We ran r²SCAN+rVV10 on the reaction PhCOOH → C7H5O2* + H* (by O-H scission; PhCOOH = benzoic acid) on bare ruthenium(0001) (lateral cell area: 1.01 nm²) (remark: not checked against measurements) and found that its reaction energy before product desorption, relative to the separated reactants is -4.18 eV.

We ran rev-vdW-DF2 on isomerization of the cyclic adsorbate cyclo[C(CC)CHCHCHCH]* to ring-opened CHCHCHCHCCC* on Mo(110) (remark: not checked against measurements) and found that its surface reaction energy ΔE, each adsorbate in its own cell is -0.13 eV.